Computed values

* bare TiN(100) against amorphous SiO2 terminated by 4.1 OH per nm², initial uptake of bis(cyclopentadienyl)ruthenium after the inhibitor (dimethylamino)trimethylsilane (100 Pa; a layer with a one-molecule gap in each cell wherever it stays), precursor at 10 Pa: transition-state theory on optB88-vdW//r2SCAN+rVV10 (no better than guessing on published processes) (remark: r2SCAN+rVV10 missed its lab check on sticking probabilities; first steps on ideal surfaces, not a film's selectivity; one patch of a glass that a learned potential made; the limits are for a further step that takes 1 s or no time; the slab has a lower form; this approach missed its lab check on selectivity; uptake on SiO2 may be too high; uptake on TiN(100) may be too high) lower-bound log₁₀ uptake-rate ratio, TiN(100)/SiO2, at 150 °C 9.9, lower-bound log₁₀ uptake-rate ratio, TiN(100)/SiO2, at 250 °C 7.9, upper estimate of the log10 relative uptake rate, TiN (100) versus SiO2, at 150 °C 14.3, upper estimate of the log10 relative uptake rate, TiN (100) versus SiO2, at 250 °C 11.5